{"formula": "clean (001) face of HfO₂ in the monoclinic phase", "case": "surface O atom (bonded to 3 Hf; 2.7 Å below the adsorbate-free surface's top heavy atom; one of 2 alike) beside intact adsorbed CHF3, areal coverage of 0.95 per square nanometer", "xc": "PBEsol ΔSCF on r²SCAN+rVV10 geometries", "remark": "its lab check passed, but had no case like this; the surface is metastable, as it has a lower form; a bond of the surface opens", "O 1s core-level binding energy (CLBE, from the surface's pre-adsorption vacuum level, aligned to one measured peak) [eV]": 536.11, "ΔBE(O 1s) vs. the substrate peak [eV]": -0.07}
{"formula": "(101)-oriented α-cristobalite SiO₂ with a single-silanol surface concentration of 4.9 × 10¹⁴ cm⁻²", "case": "surface O atom (bonded to Si, and to Al of the adsorbate; 0.3 Å below the adsorbate-free surface's top heavy atom) beside the adsorbed product of the step O-AlMeCl* + O3 → O-AlCl(CH2-OOOH)* (earlier: AlMe2Cl monomer binds at O-H and loses Me as CH4), areal coverage of 0.61 per square nanometer", "xc": "HSE06 ΔSCF on r²SCAN+rVV10 geometries", "remark": "its lab check passed, but had no case like this; the product may have lower forms", "O 1s core-level binding energy (CLBE, from the surface's pre-adsorption vacuum level, aligned to one measured peak) [eV]": 536.95, "ΔBE(O 1s) vs. the substrate peak [eV]": -1.00}